| crystal | symmetry | case | theory | remark | result |
|---|---|---|---|---|---|
| CaF2 | Fm-3m | Ni migration by the interstitial mechanism, path: the lowest for long-range travel, charge +2 | hybrid DFT (HSE06) | a rival form or path lies close; not checked against measurements | migration volume (positive if pressure raises the barrier) 12.6 Å3 |
| monoclinic ZrO$_2$ | - | diffusion of interstitial Ta, path: the lowest for long-range travel along one line, charge +2 | DFT-PBEsol | a rival form or path lies close; not checked against measurements | migration volume (positive if pressure raises the barrier) -0.5 Å3 |
| HfSiO$_4$ | I4$_1$/amd, tetragonal | diffusion of interstitial Co, path: the lowest for long-range travel along one line, charge 0 | hybrid DFT (HSE06) | a rival form or path lies close; not checked against measurements | migration volume (positive if pressure raises the barrier) 0.4 Å3 |
| rhombohedral LaAlO$_3$ | R-3c, rhombohedral | diffusion of interstitial Ca, path: the lowest for long-range travel along one line, charge +2 | hybrid DFT (HSE06) | rough, as the host's stress is far from linear; a rival form or path lies close; an unconfirmed saddle; not checked against measurements | migration volume (positive if pressure raises the barrier) 3.5 Å3; slope of migration energy vs. tensile biaxial strain in the (001) plane -266 meV/%; min. dE_m/dε over orientations (uniaxial stress ∥ [100], tensile ε > 0) -270 meV/%; largest (most positive) strain coefficient of the migration energy among orientations, under uniaxial tension along [100] 84 meV/% |
| cubic BAs | - | diffusion of interstitial Ta, path: the lowest for long-range travel, charge 0 | DFT (r2SCAN) | a rival form or path lies close; not checked against measurements | migration volume (positive if pressure raises the barrier) 8.0 Å3; dE_m/dε for in-plane biaxial strain, (001) plane (ε > 0 in tension, min. over orientations) -141 meV/%; strain derivative of the migration barrier for biaxial strain in the (001) plane (tensile positive), maximum over orientations -88 meV/%; min. dE_m/dε over orientations (uniaxial stress ∥ [110], tensile ε > 0) -194 meV/%; largest (most positive) strain coefficient of the migration energy among orientations, under uniaxial tension along [110] 107 meV/% |